## the reaction Ti(CH3)Cl* → TiCl* + CH3* on Al-terminated Al3Ti(110)
optB88-vdW//rev-vdW-DF2 results
remark: the same calculation in rev-vdW-DF2 missed its lab check
reaction barrier measured from the adsorbed reactant: 0.84 eV

## the reaction SiH3* → SiH2* + H* on Si-terminated MnP-type RhSi(011) (axes b < a < c)
harmonic transition-state theory on optB88-vdW//rev-vdW-DF2 results
remark: the same calculation in rev-vdW-DF2 missed its lab check on barriers
decadic logarithm of the forward rate coefficient in s⁻¹ at 200 °C: 11.1
decadic logarithm of the forward rate coefficient in s⁻¹ at 300 °C: 11.4
decadic logarithm of the forward rate coefficient in s⁻¹ at 400 °C: 11.7
log10(k_rev/s⁻¹) at 300 °C, per site at unit coverages: 10.0

## amorphous gallium zinc oxide with an atomic Ga:Zn ratio of 1:1, H atom (neighbours Zn at 1.70 Å (which has 3 O), Ga at 1.82 Å (4 O), Zn at 2.09 Å (3 O); nearest O at 2.44 and 2.45 Å) at an O vacancy holding two H (charge 0; as two H on metals; the missing O was bonded to 2 Ga and 1 Zn; nearest metals Ga at 1.8 Å, Zn at 1.9 Å, Ga at 2.2 Å, Zn at 3.2 Å and Ga at 3.2 Å)
LAK on r2SCAN geometries results
remark: such values missed their lab check, which had only other elements; a learned potential made the glass
quadrupolar coupling C_Q(²H): -0.044 MHz
electric field gradient asymmetry parameter: 0.54

## solid Ti(C10H18P3)2 (C10H18P3 has SMILES CC(C)(C)c1p[p-]c(C(C)(C)C)p1), molecular crystal, space group C2221, 2 formula units per primitive cell, an ordered model of a disordered crystal
r2SCAN+rVV10//rev-vdW-DF2 results
remark: the same calculation in rev-vdW-DF2 missed its lab check on differences between like compounds
electronic sublimation energy (no vibrational corrections): 153.8 kJ mol⁻¹
enthalpy of sublimation at 298 K, estimated as the static sublimation energy minus 2RT: 148.9 kJ mol⁻¹